DFT results

compound; symmetry; case; theory; remark; result
LaRh; Cmcm, No. 63; structure optimized with r2SCAN, axes chosen so that b > c > a; PBEsol + Boltzmann transport with a constant relaxation time; the same calculation in r2SCAN missed its lab check on Hall coefficients for a constant mean free path; "ordinary weak-field Hall coefficient at 295 K (negative if electron-like) (field along a) -5.21 ×10⁻¹⁰ m³/C; ordinary weak-field Hall coefficient at 295 K (negative if electron-like) (field along b) 6.45 ×10⁻¹⁰ m³/C; ordinary weak-field Hall coefficient at 295 K (negative if electron-like) (field along c) -25.4 ×10⁻¹⁰ m³/C; ordinary weak-field Hall coefficient at 295 K (negative if electron-like) (averaged over directions) -8.06 ×10⁻¹⁰ m³/C"
Mo2Ni6P3; Pmmn, No. 59; structure optimized with r2SCAN, axes chosen so that b > c > a; r2SCAN+SOC + Boltzmann transport with a constant mean free path; the same calculation in r2SCAN missed its lab check; "ordinary weak-field Hall coefficient at 295 K (negative if electron-like) (field along a) 4.46 ×10⁻¹⁰ m³/C; ordinary weak-field Hall coefficient at 295 K (negative if electron-like) (field along b) 7.11 ×10⁻¹⁰ m³/C; ordinary weak-field Hall coefficient at 295 K (negative if electron-like) (field along c) 4.36 ×10⁻¹⁰ m³/C; ordinary weak-field Hall coefficient at 295 K (negative if electron-like) (averaged over directions) 5.31 ×10⁻¹⁰ m³/C"
Lu2Au; Pnma, No. 62; at the r2SCAN equilibrium geometry, lattice constants ordered b < a < c; LAK + Boltzmann transport with a constant relaxation time; "the same calculation in r2SCAN missed its lab check on Hall coefficients for a constant mean free path; the mean Hall coefficient's sign depends on the scattering that is assumed"; "ordinary weak-field Hall coefficient at 295 K (negative if electron-like) (field along a) 10.4 ×10⁻¹⁰ m³/C; ordinary weak-field Hall coefficient at 295 K (negative if electron-like) (field along b) -23.0 ×10⁻¹⁰ m³/C; ordinary weak-field Hall coefficient at 295 K (negative if electron-like) (field along c) 7.22 ×10⁻¹⁰ m³/C; ordinary weak-field Hall coefficient at 295 K (negative if electron-like) (averaged over directions) -1.82 ×10⁻¹⁰ m³/C"
LuNiSi2; Cmcm, No. 63; structure optimized with r2SCAN, axes chosen so that b > c > a; LAK + Boltzmann transport with a constant relaxation time; "the same calculation in r2SCAN missed its lab check on Hall coefficients for a constant mean free path; a component's sign depends on the scattering that is assumed"; "ordinary weak-field Hall coefficient at 295 K (negative if electron-like) (field along a) 3.06 ×10⁻¹⁰ m³/C; ordinary weak-field Hall coefficient at 295 K (negative if electron-like) (field along b) -0.128 ×10⁻¹⁰ m³/C; ordinary weak-field Hall coefficient at 295 K (negative if electron-like) (field along c) 1.71 ×10⁻¹⁰ m³/C; ordinary weak-field Hall coefficient at 295 K (negative if electron-like) (averaged over directions) 1.55 ×10⁻¹⁰ m³/C"
Sc5Re2C7; Cmmm, No. 65; DFT-r2SCAN optimised structure, c0 < a0 < b0; HSE06 + Boltzmann transport with a constant relaxation time; "the same calculation in r2SCAN missed its lab check on Hall coefficients for a constant mean free path; a component's sign depends on the scattering that is assumed; so anisotropic that a polycrystal's value can lie far from the mean"; "ordinary weak-field Hall coefficient at 295 K (negative if electron-like) (field along a) 7.95 ×10⁻¹⁰ m³/C; ordinary weak-field Hall coefficient at 295 K (negative if electron-like) (field along b) 1.39 ×10⁻¹⁰ m³/C; ordinary weak-field Hall coefficient at 295 K (negative if electron-like) (field along c) 19.1 ×10⁻¹⁰ m³/C; ordinary weak-field Hall coefficient at 295 K (negative if electron-like) (averaged over directions) 9.49 ×10⁻¹⁰ m³/C"
MgZn2-type Na2Ba; -; r2SCAN-optimized geometry; PBEsol + Boltzmann transport with a constant relaxation time; "the same calculation in r2SCAN missed its lab check on Hall coefficients for a constant mean free path; a lower, magnetic state may exist"; "ordinary weak-field Hall coefficient at 295 K (negative if electron-like) (field along a) -9.23 ×10⁻¹⁰ m³/C; ordinary weak-field Hall coefficient at 295 K (negative if electron-like) (field along c) -3.33 ×10⁻¹⁰ m³/C; ordinary weak-field Hall coefficient at 295 K (negative if electron-like) (averaged over directions) -7.26 ×10⁻¹⁰ m³/C"
Heusler YPd2Sn; -; -; RPBE + Boltzmann transport with electron-phonon scattering; "the same calculation in r2SCAN missed its lab check on Hall coefficients for a constant mean free path; the lattice has imaginary phonons at 295 K in one or more functionals"; "ordinary weak-field Hall coefficient at 295 K (negative if electron-like) 6.72 ×10⁻¹⁰ m³/C; phonon-limited Hall mobility at 295 K 7.9 cm²/(V s)"
Chevrel phase InMo6S8; -; r2SCAN-optimized geometry; HSE06 + Boltzmann transport with a constant mean free path; "the same calculation in r2SCAN missed its lab check; the mean Hall coefficient's sign depends on the scattering that is assumed"; "ordinary weak-field Hall coefficient at 295 K (negative if electron-like) (field along a) 2.13 ×10⁻¹⁰ m³/C; ordinary weak-field Hall coefficient at 295 K (negative if electron-like) (field along c) 17.3 ×10⁻¹⁰ m³/C; ordinary weak-field Hall coefficient at 295 K (negative if electron-like) (averaged over directions) 7.20 ×10⁻¹⁰ m³/C"
Lu2Ni2In; P4/mbm, No. 127; r2SCAN-optimized geometry; PBEsol + Boltzmann transport with a constant relaxation time; the same calculation in r2SCAN missed its lab check on Hall coefficients for a constant mean free path; "ordinary weak-field Hall coefficient at 295 K (negative if electron-like) (field along a) -1.45 ×10⁻¹⁰ m³/C; ordinary weak-field Hall coefficient at 295 K (negative if electron-like) (field along c) -1.93 ×10⁻¹⁰ m³/C; ordinary weak-field Hall coefficient at 295 K (negative if electron-like) (averaged over directions) -1.61 ×10⁻¹⁰ m³/C"
CrP2; C2/m, No. 12; relaxed using the r2SCAN functional, b the shortest axis and a the longest; LAK + Boltzmann transport with a constant mean free path; "the same calculation in r2SCAN missed its lab check; a component's sign depends on the scattering that is assumed; so anisotropic that a polycrystal's value can lie far from the mean"; ordinary weak-field Hall coefficient at 295 K (negative if electron-like) (averaged over directions) -0.420 ×10⁻¹⁰ m³/C
ZrGe2; Cmcm, No. 63; DFT-r2SCAN optimised structure, c0 < a0 < b0; PBEsol + Boltzmann transport with a constant relaxation time; "the same calculation in r2SCAN missed its lab check on Hall coefficients for a constant mean free path; so anisotropic that a polycrystal's value can lie far from the mean"; "ordinary weak-field Hall coefficient at 295 K (negative if electron-like) (field along a) -27.1 ×10⁻¹⁰ m³/C; ordinary weak-field Hall coefficient at 295 K (negative if electron-like) (field along b) -1.93 ×10⁻¹⁰ m³/C; ordinary weak-field Hall coefficient at 295 K (negative if electron-like) (field along c) -30.6 ×10⁻¹⁰ m³/C; ordinary weak-field Hall coefficient at 295 K (negative if electron-like) (averaged over directions) -19.9 ×10⁻¹⁰ m³/C"
enargite-type Cu3SbS4; -; DFT structure at the r2SCAN level, a axis longest and c shortest; PBEsol + Boltzmann transport with a constant mean free path; "the same calculation in r2SCAN missed its lab check; its Fermi surface is small, so slight doping could change this greatly; it has a gap, or nearly one, in some functional, so may be no metal"; "ordinary weak-field Hall coefficient at 295 K (negative if electron-like) (field along a) 45.4 ×10⁻¹⁰ m³/C; ordinary weak-field Hall coefficient at 295 K (negative if electron-like) (field along b) -31.4 ×10⁻¹⁰ m³/C; ordinary weak-field Hall coefficient at 295 K (negative if electron-like) (field along c) -127 ×10⁻¹⁰ m³/C; ordinary weak-field Hall coefficient at 295 K (negative if electron-like) (averaged over directions) -37.7 ×10⁻¹⁰ m³/C"
Mo2BC; Cmcm; r2SCAN structure, axes c < a < b; LAK + Boltzmann transport with a constant relaxation time; "the same calculation in r2SCAN missed its lab check on Hall coefficients for a constant mean free path; the lattice has imaginary phonons at 295 K in one or more functionals; so anisotropic that a polycrystal's value can lie far from the mean"; "ordinary weak-field Hall coefficient at 295 K (negative if electron-like) (field along a) -1.84 ×10⁻¹⁰ m³/C; ordinary weak-field Hall coefficient at 295 K (negative if electron-like) (field along b) -1.38 ×10⁻¹⁰ m³/C; ordinary weak-field Hall coefficient at 295 K (negative if electron-like) (field along c) -2.54 ×10⁻¹⁰ m³/C; ordinary weak-field Hall coefficient at 295 K (negative if electron-like) (averaged over directions) -1.92 ×10⁻¹⁰ m³/C"
C15 HfW2; -; r2SCAN-optimized geometry; r2SCAN + Boltzmann transport with a constant mean free path; "this method missed its lab check; the mean Hall coefficient's sign depends on the scattering that is assumed"; ordinary weak-field Hall coefficient at 295 K (negative if electron-like) -1.92 ×10⁻¹⁰ m³/C
ThCr2Si2-type SrRh2As2; -; r2SCAN-optimized geometry; PBEsol + Boltzmann transport with a constant mean free path; "the same calculation in r2SCAN missed its lab check; the mean Hall coefficient's sign depends on the scattering that is assumed"; "ordinary weak-field Hall coefficient at 295 K (negative if electron-like) (field along a) 0.279 ×10⁻¹⁰ m³/C; ordinary weak-field Hall coefficient at 295 K (negative if electron-like) (field along c) -1.62 ×10⁻¹⁰ m³/C; ordinary weak-field Hall coefficient at 295 K (negative if electron-like) (averaged over directions) -0.354 ×10⁻¹⁰ m³/C"
Cr3Si-type Zr3Hg; -; r2SCAN-optimized geometry; PBEsol + Boltzmann transport with a constant relaxation time; the same calculation in r2SCAN missed its lab check on Hall coefficients for a constant mean free path; ordinary weak-field Hall coefficient at 295 K (negative if electron-like) 2.03 ×10⁻¹⁰ m³/C
Ca6Ag16N; Im-3m; r2SCAN structure; PBEsol + Boltzmann transport with a constant mean free path; "the same calculation in r2SCAN missed its lab check; the mean Hall coefficient's sign depends on the scattering that is assumed"; ordinary weak-field Hall coefficient at 295 K (negative if electron-like) 10.3 ×10⁻¹⁰ m³/C
Ni3Sn4; C2/m, No. 12; b < c < a; r2SCAN + Boltzmann transport with electron-phonon scattering; "this method missed its lab check on Hall coefficients for a constant mean free path; so anisotropic that a polycrystal's value can lie far from the mean"; "ordinary weak-field Hall coefficient at 295 K (negative if electron-like) (averaged over directions) 2.17 ×10⁻¹⁰ m³/C; phonon-limited Hall mobility at 295 K (from the means over directions) 17 cm²/(V s)"
Pt2Si3; P6_3/mmc, No. 194; r2SCAN-optimized geometry; PBEsol + Boltzmann transport with a constant mean free path; the same calculation in r2SCAN missed its lab check; "ordinary weak-field Hall coefficient at 295 K (negative if electron-like) (field along a) 2.27 ×10⁻¹⁰ m³/C; ordinary weak-field Hall coefficient at 295 K (negative if electron-like) (field along c) 0.205 ×10⁻¹⁰ m³/C; ordinary weak-field Hall coefficient at 295 K (negative if electron-like) (averaged over directions) 1.58 ×10⁻¹⁰ m³/C"
YCoIn5; P4/mmm, No. 123; r2SCAN-optimized geometry; r2SCAN + Boltzmann transport with a constant mean free path; "this method missed its lab check; the bands' parts of the mean Hall coefficient nearly cancel, so unequal scattering could change even its sign"; "ordinary weak-field Hall coefficient at 295 K (negative if electron-like) (field along a) 2.89 ×10⁻¹⁰ m³/C; ordinary weak-field Hall coefficient at 295 K (negative if electron-like) (field along c) -3.02 ×10⁻¹⁰ m³/C; ordinary weak-field Hall coefficient at 295 K (negative if electron-like) (averaged over directions) 0.918 ×10⁻¹⁰ m³/C"
γ-PtBi2; -; r2SCAN-optimized geometry; LAK + Boltzmann transport with a constant mean free path; "the same calculation in r2SCAN missed its lab check; without dispersion, so weakly bound layers or chains may lie too far apart"; "ordinary weak-field Hall coefficient at 295 K (negative if electron-like) (field along a) 7.17 ×10⁻¹⁰ m³/C; ordinary weak-field Hall coefficient at 295 K (negative if electron-like) (field along c) 7.71 ×10⁻¹⁰ m³/C; ordinary weak-field Hall coefficient at 295 K (negative if electron-like) (averaged over directions) 7.35 ×10⁻¹⁰ m³/C"
AuAl; P2_1/m, No. 11; at the r2SCAN equilibrium geometry, lattice constants ordered b < a < c; r2SCAN+SOC + Boltzmann transport with a constant relaxation time; "the same calculation in r2SCAN missed its lab check on Hall coefficients for a constant mean free path; a component's sign depends on the scattering that is assumed; so anisotropic that a polycrystal's value can lie far from the mean"; ordinary weak-field Hall coefficient at 295 K (negative if electron-like) (averaged over directions) -0.081 ×10⁻¹⁰ m³/C
Pd15P2; R-3, No. 148; r2SCAN-optimized geometry; PBEsol + Boltzmann transport with a constant mean free path; "the same calculation in r2SCAN missed its lab check; the mean Hall coefficient's sign depends on the scattering that is assumed"; "ordinary weak-field Hall coefficient at 295 K (negative if electron-like) (field along a) 0.927 ×10⁻¹⁰ m³/C; ordinary weak-field Hall coefficient at 295 K (negative if electron-like) (field along c) -2.53 ×10⁻¹⁰ m³/C; ordinary weak-field Hall coefficient at 295 K (negative if electron-like) (averaged over directions) -0.225 ×10⁻¹⁰ m³/C"
B19 WIr; -; at the r2SCAN equilibrium geometry, lattice constants ordered b < a < c; r2SCAN+SOC + Boltzmann transport with a constant mean free path; the same calculation in r2SCAN missed its lab check; "ordinary weak-field Hall coefficient at 295 K (negative if electron-like) (field along a) 1.69 ×10⁻¹⁰ m³/C; ordinary weak-field Hall coefficient at 295 K (negative if electron-like) (field along b) 1.85 ×10⁻¹⁰ m³/C; ordinary weak-field Hall coefficient at 295 K (negative if electron-like) (field along c) 0.572 ×10⁻¹⁰ m³/C; ordinary weak-field Hall coefficient at 295 K (negative if electron-like) (averaged over directions) 1.37 ×10⁻¹⁰ m³/C"
ZrAuGa; P-6m2; r2SCAN structure; r2SCAN+SOC + Boltzmann transport with a constant relaxation time; "the same calculation in r2SCAN missed its lab check on Hall coefficients for a constant mean free path; the mean Hall coefficient's sign depends on the scattering that is assumed"; "ordinary weak-field Hall coefficient at 295 K (negative if electron-like) (field along a) 19.0 ×10⁻¹⁰ m³/C; ordinary weak-field Hall coefficient at 295 K (negative if electron-like) (field along c) 46.0 ×10⁻¹⁰ m³/C; ordinary weak-field Hall coefficient at 295 K (negative if electron-like) (averaged over directions) 28.0 ×10⁻¹⁰ m³/C"
Li2CuSn2; I4_1/amd, No. 141; r2SCAN-optimized geometry; r2SCAN+SOC + Boltzmann transport with a constant mean free path; the same calculation in r2SCAN missed its lab check; "ordinary weak-field Hall coefficient at 295 K (negative if electron-like) (field along a) 6.35 ×10⁻¹⁰ m³/C; ordinary weak-field Hall coefficient at 295 K (negative if electron-like) (field along c) 2.11 ×10⁻¹⁰ m³/C; ordinary weak-field Hall coefficient at 295 K (negative if electron-like) (averaged over directions) 4.94 ×10⁻¹⁰ m³/C"
Cs5Cd2Tl11; Amm2, No. 38; structure optimized with r2SCAN, axes chosen so that b > c > a; LAK + Boltzmann transport with a constant relaxation time; "the same calculation in r2SCAN missed its lab check on Hall coefficients for a constant mean free path; so anisotropic that a polycrystal's value can lie far from the mean"; "ordinary weak-field Hall coefficient at 295 K (negative if electron-like) (field along a) 54.3 ×10⁻¹⁰ m³/C; ordinary weak-field Hall coefficient at 295 K (negative if electron-like) (field along b) 24.3 ×10⁻¹⁰ m³/C; ordinary weak-field Hall coefficient at 295 K (negative if electron-like) (field along c) 19.8 ×10⁻¹⁰ m³/C; ordinary weak-field Hall coefficient at 295 K (negative if electron-like) (averaged over directions) 32.8 ×10⁻¹⁰ m³/C"
SrMg; Pm-3m, No. 221; r2SCAN-optimized geometry; r2SCAN + Boltzmann transport with a constant relaxation time; this method missed its lab check on Hall coefficients for a constant mean free path; ordinary weak-field Hall coefficient at 295 K (negative if electron-like) 1.30 ×10⁻¹⁰ m³/C
IrTe2; C2/m; r2SCAN structure, axes b < c < a; r2SCAN + Boltzmann transport with a constant mean free path; "this method missed its lab check; so anisotropic that a polycrystal's value can lie far from the mean"; ordinary weak-field Hall coefficient at 295 K (negative if electron-like) (averaged over directions) -3.42 ×10⁻¹⁰ m³/C
CaIrIn4; Pmma; r2SCAN structure, axes b < c < a; LAK + Boltzmann transport with a constant mean free path; the same calculation in r2SCAN missed its lab check; "ordinary weak-field Hall coefficient at 295 K (negative if electron-like) (field along a) 8.03 ×10⁻¹⁰ m³/C; ordinary weak-field Hall coefficient at 295 K (negative if electron-like) (field along b) 1.85 ×10⁻¹⁰ m³/C; ordinary weak-field Hall coefficient at 295 K (negative if electron-like) (field along c) 9.89 ×10⁻¹⁰ m³/C; ordinary weak-field Hall coefficient at 295 K (negative if electron-like) (averaged over directions) 6.59 ×10⁻¹⁰ m³/C"
hexagonal HfRuP; -; r2SCAN-optimized geometry; r2SCAN+SOC + Boltzmann transport with a constant mean free path; "the same calculation in r2SCAN missed its lab check; a component's sign depends on the scattering that is assumed; so anisotropic that a polycrystal's value can lie far from the mean"; "ordinary weak-field Hall coefficient at 295 K (negative if electron-like) (field along a) 0.319 ×10⁻¹⁰ m³/C; ordinary weak-field Hall coefficient at 295 K (negative if electron-like) (field along c) 20.0 ×10⁻¹⁰ m³/C; ordinary weak-field Hall coefficient at 295 K (negative if electron-like) (averaged over directions) 6.88 ×10⁻¹⁰ m³/C"
cubic Laves phase NbBe2; -; r2SCAN-optimized geometry; HSE06 + Boltzmann transport with a constant relaxation time; the same calculation in r2SCAN missed its lab check on Hall coefficients for a constant mean free path; ordinary weak-field Hall coefficient at 295 K (negative if electron-like) 2.34 ×10⁻¹⁰ m³/C